First-principles data

- ordered KAlSe1.5Te0.5 (space group C2, no. 5), with the lattice vectors of Ag2Al2Se3Te: PBEsol lowest optical phonon at the zone centre (negative if imaginary) -31.92 cm⁻¹, mean electronic relative permittivity 5.884, long-wavelength refractive index (mean over directions) 2.426
- Ga2CuRh (space group I-4m2, no. 119), with the lattice vectors of CoCuGa2: r2SCAN lowest optical phonon at the zone centre (negative if imaginary) 117.4 cm⁻¹